DFT results

compound & symmetry & case & method & remark & result & measured \\
\hline
PdN2O6 & P21/c & sheet, layer count 2 & r²SCAN+rVV10 & - & valence band maximum below the vacuum level 7.24 eV & - \\
PdNiSn2 & P-3m1 & - & AM05 & - & near-Fermi-level density of states (DOS, window half-width ≈ 0.2 eV) 0.516 states/eV per atom; mean magnitude of the group velocity on the Fermi surface 7.160 10⁵ m/s & - \\
RhPt8Al2 & C2/m & (001) surface plane, 11.8 Å slab & TM & - & near-Fermi-level density of states (DOS, window half-width ≈ 0.2 eV) 0.847 states/eV per atom & - \\
Y3O4Cl & Cmcm & - & DFT (PBEsol) & - & theoretical largest eigenvalue gap in the neighborhood of the Fermi level 4.182 eV; theoretical HOMO-LUMO gap 4.182 eV & - \\
InNiO3 & Pnma & - & DFT (PBEsol) & doubtful: two programs disagree under PBEsol & magnetic moment 0.14 μB per atom & - \\
Ga2Al5N7 & C2/m & oxygen on the nitrogen site (next to 5 Al and 1 Ga), x_O = 7.14% & DFT (r2SCAN) & - & theoretical largest eigenvalue gap in the neighborhood of the Fermi level 3.297 eV; theoretical HOMO-LUMO gap 0.000 eV & - \\
Li2CrCl4 & C2/c & - & DFT (r2SCAN) & not the ground state & max. atomic spin moment ms 3.596 μB & - \\
A-type Lu2O3 & P-3m1 & - & RS-DDH & - & theoretical VBM–CBM gap 6.08 eV & Lu2O3 (cubic, Ia-3): band gap = 5.8 eV \\
Ti5Se4 & I4/m & nitrogen on the selenium site, 1/12 substitution & DFT (r2SCAN) & - & a 9.707 Å; length of lattice vector c 3.434 Å; ⟨d⟩ from the doped site to its 6 NNs 2.270 Å; volume change per atom -1.228 % & - \\
D022 TiAl3 & - & lead on the aluminum site (site 1 of 2), 1/27 substitution & DFT (r2SCAN) & - & near-Fermi-level density of states (DOS, window half-width ≈ 0.4 eV) 0.402 states/eV per atom & - \\
ordered In0.5Ga0.5P & Cm & (010) surface plane, 8.0 Å slab & HISS & - & valence band maximum below the vacuum level 6.01 eV & - \\
Ag2SnTiS4 & Pmn21 & - & DFT (r2SCAN) & - & a 9.055 Å; b lattice parameter 6.610 Å; length of lattice vector c 6.393 Å & - \\
damiaoite (PtIn2) & - & - & optB88-vdW & - & near-Fermi-level density of states (DOS, window half-width ≈ 0.4 eV) 0.391 states/eV per atom & - \\
MoIr & - & (110) film, ≈10-Å-thick layer, film plane {100} in the underlying cubic frame, outermost Ir exchanged for Rh & DFT (r2SCAN) & - & near-Fermi-level density of states (DOS, window half-width ≈ 0.2 eV) 0.908 states/eV per atom & - \\
ordered Hf1.75Ti1.25N4 & Pm & - & DFT (r2SCAN) & doubtful & me* 1.33 mₑ & - \\
Ba2CPNBr2 & Cm & - & DFT (LDA) & - & me* 1.71 mₑ & - \\
SrAuGa2Sn & Imm2 & (100) surface plane, 4.4 Å slab & DFT (r2SCAN) & - & theoretical VBM–CBM gap 0.00 eV & - \\
CsKHgTe & P4222 & - & hybrid DFT (HSE06) & - & density ρ 4.967 g/cm3; average nearest-neighbor distance ⟨dNN⟩ 3.689 Å; a 8.719 Å; length of lattice vector c 8.800 Å; avg. distance from K to its 8 NNs 3.694 Å & - \\
Mg6In2N & P4/mmm & tin on the indium site, 1/8 substitution & r²SCAN+D3(BJ) & - & near-Fermi-level density of states (DOS, window half-width ≈ 0.4 eV) 0.292 states/eV per atom & - \\
Hf2PtS3Se3 & Cm & sheet, 1 layer & optB88-vdW & - & hole effective mass (harmonic mean over directions) 0.274 mₑ & - \\
Cd5HgSeTe5 & P3m1 & neutral vacant cadmium site (site 5 of 5), supercell size: 36 atoms & hybrid DFT (HSE06) & - & theoretical HOMO-LUMO gap 0.000 eV & - \\
rock-salt NpAs & - & (001) surface plane, 5.7 Å slab & optPBE-vdW & - & near-Fermi-level density of states (DOS, window half-width ≈ 0.2 eV) 2.497 states/eV per atom; spin polarization around the Fermi energy 97.51 %; max. atomic spin moment ms 3.833 μB & - \\
Ta3NbC & C2/m & (110) surface, 12.5 Å film & r²SCAN+SOC & - & WF 3.51 eV & - \\
WRuB4 & P-6m2 & - & DFT (r2SCAN) & - & average volume per atom 9.2 Å^3/atom & - \\
PtNi3 & R-3m & (11-20) surface plane, 5.2 Å slab & DFT (PBEsol) & - & specific surface energy 2.41 J m⁻² & - \\
ordered Zr0.5Ti0.5Ge0.5Si1.5 & C2221 & neutral vacant zirconium site, supercell size: 36 atoms & vdW-DF3-opt2 & - & near-Fermi-level density of states (DOS, window half-width ≈ 0.4 eV) 0.444 states/eV per atom & - \\
Ag3Cu & P4/nmm & (100) surface plane, 4.3 Å slab & hybrid DFT (HSE06) & doubtful & WF 4.09 eV & - \\
Mg3VRh4 & P4/mmm & (110) surface plane, 4.3 Å slab & DFT (PBEsol) & - & near-Fermi-level density of states (DOS, window half-width ≈ 0.2 eV) 0.812 states/eV per atom; max. atomic spin moment ms 0.000 μB & - \\
Ba2CuO4 & Fmmm & - & PBEsol+DMFT & - & theoretical VBM–CBM gap 0.00 eV & - \\
InAl3As4 & P-4m2 & neutral In-on-As antisite (site 2 of 5), 32-atom cell, from the pure elements & DFT (r2SCAN) & - & E_f 2.83 eV & - \\
RuC4O4 & Ibam & boron on the carbon site (site 1 of 2), 1/16 substitution & DFT (LDA) & doubtful & total spin moment per cell 0.188 μB; max. atomic spin moment ms 0.010 μB & - \\
NaBC & P63/mmc & (11-20) surface, 7.0 Å film & HLE17 & - & valence band maximum below the vacuum level 3.48 eV & - \\